First-principles data

Within HSE06 on r2SCAN geometries, an In atom (bonded to 5 O; 3.97 Å from the defect) at an O vacancy (charge 0; the missing O was bonded to 1 In and 2 Ga; nearest metals Ga at 1.5 Å, In at 1.5 Å, Ga at 2.5 Å, Ga at 3.3 Å and In at 3.4 Å) in amorphous In-Ga oxide (In:Ga = 1:2) (remark: such values missed their lab check, which had only other elements; a learned potential made the glass) is found to have a ¹¹⁵In quadrupolar coupling constant C_Q of -95 MHz.

Within r2SCAN meta-GGA, an In atom (bonded to 5 O at 2.07 to 2.30 Å) (the 3rd highest in coupling of 3 such) in amorphous In-Ga-Zn oxide (In:Ga:Zn = 3:2:1) (defect-free, quenched sample 3) (remark: such values missed their lab check, which had only other elements; a learned potential made the glass) is found to have a ¹¹⁵In quadrupolar coupling constant C_Q of -269 MHz and an electric field gradient asymmetry parameter of 0.68.

Within r2SCAN meta-GGA, an In atom (bonded to 6 O at 2.07 to 2.24 Å) in a-In-Ga-O (cation ratio In:Ga = 2:1) (no defects, quench #4) (remark: such values missed their lab check, which had only other elements; a learned potential made the glass) is found to have a ¹¹⁵In quadrupolar coupling constant C_Q of 214 MHz and an electric field gradient asymmetry parameter of 0.74.

Within HSE06 on r2SCAN geometries, an In atom (bonded to 6 O; 3.69 Å from the defect) at interstitial H (charge -1; as H on metal; nearest metals In at 1.8 Å, In at 1.9 Å, In at 2.9 Å, In at 3.2 Å and In at 3.3 Å) in a-In-Ga-O (cation ratio In:Ga = 3:1) (remark: such values missed their lab check, which had only other elements; a learned potential made the glass; usually not the lowest form at this charge) is found to have a ¹¹⁵In quadrupolar coupling constant C_Q of -243 MHz.